Computed values

Task: estimate the r2SCAN meta-GGA result for Fe3H [P4/nmm].
Answer: enthalpy of formation 0.03 eV per atom

Task: estimate the r2SCAN meta-GGA result for hexagonal Fe4Ru3Pd [#187].
Answer: enthalpy of formation 0.14 eV per atom

Q: What does r2SCAN meta-GGA give for Ca2Hf5O12 [P-1]?
A: The enthalpy of formation is -3.69 eV per atom.

Task: estimate the r2SCAN meta-GGA result for trigonal Al3B [#147] (no spin).
Answer: enthalpy of formation 0.12 eV per atom

Q: What does r2SCAN+U give for monoclinic copper metasilicate [#11]?
A: The enthalpy of formation is -2.17 eV per atom.

Task: estimate the revTPSS result for orthorhombic WFe2CoP2 [#31].
Answer: enthalpy of formation -0.51 eV per atom

Task: estimate the r2SCAN+rVV10 result for tetragonal germanium dioxide [#92] (no spin).
Answer: enthalpy of formation -1.78 eV per atom
In the lab, GeO2 (phase not stated) shows a formation enthalpy of -580 kJ/mol, or -2.004 eV/atom (298 K).

Q: What does r2SCAN meta-GGA give for monoclinic TaCo4Ge4 [#4]?
A: The enthalpy of formation is -0.15 eV per atom.

Task: estimate the r2SCAN+rVV10 result for monoclinic Pt2CrO7 [#14].
Answer: enthalpy of formation -1.03 eV per atom

Task: estimate the r2SCAN meta-GGA result for Mo2PdCu [P4/nmm].
Answer: enthalpy of formation -0.04 eV per atom

Task: estimate the r2SCAN meta-GGA result for tetragonal BiCuO2F [#99].
Answer: enthalpy of formation -1.41 eV per atom

Q: What does r2SCAN+rVV10 give for monoclinic Ga2O(CN2)2 [#8]?
A: The enthalpy of formation is -0.39 eV per atom.

Task: estimate the r2SCAN meta-GGA result for hexagonal Sc2Si [#189].
Answer: enthalpy of formation -0.69 eV per atom

Task: estimate the r2SCAN meta-GGA result for orthorhombic WMo2N [#63].
Answer: enthalpy of formation -0.21 eV per atom

Q: What does r2SCAN+U give for montroseite vanadium oxyhydroxide?
A: The enthalpy of formation is -2.01 eV per atom.

Task: estimate the r2SCAN+rVV10 result for trigonal LiBi2AsTe2 [#164].
Answer: enthalpy of formation -0.39 eV per atom

Q: What does r2SCAN meta-GGA give for orthorhombic MnFe2P3 [#62]?
A: The enthalpy of formation is -0.47 eV per atom.

Task: estimate the r2SCAN meta-GGA result for Cu5InO4 [P21/c].
Answer: enthalpy of formation -0.78 eV per atom

Task: estimate the r2SCAN+U result for orthorhombic Lu2NiO4 [#66].
Answer: enthalpy of formation -2.84 eV per atom

Task: estimate the r2SCAN+rVV10 result for orthorhombic cobalt(II) bromide [#62].
Answer: enthalpy of formation -0.61 eV per atom
When CoBr2 (trigonal, P-3m1) is measured, the formation enthalpy is -223 kJ/mol.

Q: What does r2SCAN+rVV10 give for monoclinic AlMoO3(PO4) [#14]?
A: The enthalpy of formation is -2.53 eV per atom.

Task: estimate the r2SCAN meta-GGA result for monoclinic Ta7Si [#12].
Answer: enthalpy of formation -0.22 eV per atom

Q: What does r2SCAN meta-GGA give for tetragonal PrYCr4Si4 [#123]?
A: The enthalpy of formation is -0.55 eV per atom.

Q: What does r2SCAN meta-GGA give for CuGaO3 [P21/c]?
A: The enthalpy of formation is -1.31 eV per atom.